formula  symmetry  theory  ω_max [cm^-1]  first moment of the normalized phonon density of states [cm^-1]  ΘD from the first moment of the phonon DOS [K]  largest gap in the phonon spectrum [cm^-1]  zero-point energy (ZPE) [meV atom⁻¹]  constant-volume specific heat capacity at 298 K [J g⁻¹ K⁻¹]
Hf5Ga2C3  R-3m  r²SCAN  665  275  527  258  51.1  0.194